Simulation summary

Task: estimate the DFT-LDA result for PbSi2S (Cm, no. 8) (remark: without LO-TO splitting).
Answer: highest zone-center phonon 544 cm⁻¹

Q: What does PBE0 give for NbBr4 (C2/m, no. 12) (biaxial ε∥ = +4.5%, (100) plane)?
A: The computed smallest direct gap is 2.433 eV.

Q: What does r2SCAN meta-GGA give for PbSnTe2 (P4/mmm, no. 123)?
A: The lattice constant a is 4.567 Å, the lattice constant c is 6.459 Å, the density is 7.163 g/cm³, the mean distance to the nearest neighbour is 3.229 Å, the shortest distance from Pb to its first shell of neighbours is 3.229 Å and the longest distance from Pb to its first shell of neighbours is 3.229 Å.

Task: estimate the GLLB-SC result for RbAlO2 (Fd-3m, no. 227) ((001)-plane biaxial strain: +2.4%, cell clamped out of plane).
Answer: computed smallest direct gap 6.921 eV

Q: What does DFT (PBEsol) give for TiMoH (Cm, no. 8)?
A: The density of states within about 0.2 eV of the Fermi level is 0.730 states/eV per atom and the mean Fermi velocity is 3.568 10⁵ m/s.

Q: What does r2SCAN meta-GGA give for Cs2PdF6 (Fm-3m, no. 225) (uniaxial strain ∥ [111]: -2%)?
A: The electron effective mass is 3.23 electron masses.

Task: estimate the PBEsol+D3 result for Na2Bi2S3Te (Cm) (+0.8% uniaxial strain along [100]).
Answer: hole mass (harmonic mean over directions) 0.715 m_e

Q: What does RPBE give for Co3S4 (Fd-3m, no. 227) (uniaxial strain ∥ [001]: +1.6%)?
A: The density of states within about 0.4 eV of the Fermi level is 0.740 states/eV per atom, the energy relative to the unstrained cell is 1.468 meV/atom and the uniaxial stress, positive in tension is 2.006 GPa.

Q: What does DFT (PBE) give for Hf2V2Si3Ge (Pm, no. 6) (biaxial ε∥ = +2.4%, (001) plane)?
A: The density of states within about 0.2 eV of the Fermi level is 0.632 states/eV per atom, the energy relative to the unstrained cell is 12.56 meV/atom and the mean in-plane stress, positive in tension is 5.070 GPa.

Task: estimate the SevenNet-l3i5 (machine-learned potential) result for Mg2ScGa3O8 (R-3m, no. 166).
Answer: volume 11 Å³ per atom

Q: What does r2SCAN meta-GGA give for WMo5 (C2/m) (+3% biaxial strain in the (100) plane, other dimensions held)?
A: The density of states within about 0.2 eV of the Fermi level is 0.538 states/eV per atom, the energy relative to the unstrained cell is 51.14 meV/atom and the mean in-plane stress, positive in tension is 16.59 GPa.

Task: estimate the DFT (PBEsol) result for a two-dimensional structure of WMoO6 (remark: doubtful).
Answer: electron affinity 7.6 eV

Q: What does DFT-LDA give for Zr2HfC3 (P-3m1, no. 164) (remark: doubtful: it includes the strain energy of another functional's geometry)?
A: The formation energy is -1.0 eV per atom.

Q: What does DFT (PBE) give for BAlN2 (C2, no. 5) (remark: doubtful: it includes the strain energy of another functional's geometry)?
A: The formation energy is -1.1 eV per atom.

Task: estimate the RPBE result for TaNb6P7 (P-6m2, no. 187) (remark: doubtful: it includes the strain energy of another functional's geometry).
Answer: formation energy -1.0 eV per atom

Task: estimate the DFT (PBEsol) result for La2RuAlO6 (P4/mmm, no. 123) (at p = 3 GPa).
Answer: change in volume -1.372 %

Task: estimate the MACE-MPA-0 (machine-learned potential) result for MgZnGe2O6 (R3, no. 146) (remark: without LO-TO splitting).
Answer: highest zone-center phonon 651 cm⁻¹

Task: estimate the PET-OMat-S (machine-learned potential) result for CuAu-ordered GaAlAs2 (P-4m2) (remark: without LO-TO splitting).
Answer: highest zone-center phonon 359 cm⁻¹

Task: estimate the GFN1-xTB (tight binding) result for InAlPAs (P3m1, no. 156) (biaxial ε∥ = +1%, (0001) plane).
Answer: energy relative to the unstrained cell 1.769 meV/atom and mean in-plane stress, positive in tension 1.245 GPa

Task: estimate the DFT (PBE) result for a two-dimensional structure of HfSSe (+1.5% in-plane biaxial strain).
Answer: lowest optical phonon at the zone centre (negative if imaginary) 103.0 cm⁻¹

Task: estimate the r2SCAN+rVV10 result for Mo4Se3Te5 (P3m1, no. 156) (remark: doubtful: it includes the strain energy of another functional's geometry).
Answer: formation energy -0.4 eV per atom

Task: estimate the SevenNet-l3i5 (machine-learned potential) result for TiSiC2 (P63mc) (-3% uniaxial strain along [1-100]).
Answer: volume 12 Å³ per atom

Q: What does HSE06 hybrid DFT give for TiSiO4 (Cmmm)?
A: The computed band gap is 2.7 eV.

Task: estimate the r2SCAN meta-GGA result for Ca2CoAg (P4/mmm).
Answer: magnetic moment 0.2 μB per atom